Simulation summary

AlGeMg (P4/nmm) by r²SCAN+rVV10 → mass density 3.72 g/cm^3, formation energy ΔE_cp relative to the most competing phases 132 meV per atom, cohesive energy 3.26 eV per atom, N(E_F) 0.33 per eV per atom
Sr2BiSbO6 (P21/c) by a calculation of effective masses (r²SCAN on HSE06's structure, without spin-orbit coupling) → smallest principal effective mass of holes 0.78 mₑ, highest hole effective mass in any crystal direction 3.53 mₑ, splitting between the top two valence bands at the VBM 0.00 eV, minimum interband spacing to the next-higher band over near-edge electron states 0.08 eV, minimum VB1–VB2 splitting over states near the VBM 0.00 eV, energy separation between the CBM and the opposite-spin conduction band edge 0.00 eV
GaS₂Y (R3̄m) by DFT-HSE06 → calculated minimum direct band gap 2.62 eV, mass density 3.85 g/cm^3, formation energy ΔE_cp relative to the most competing phases 150 meV per atom
I₂OTi (Imm2) by optB86b-vdW → ΔE_f -1.56 eV per atom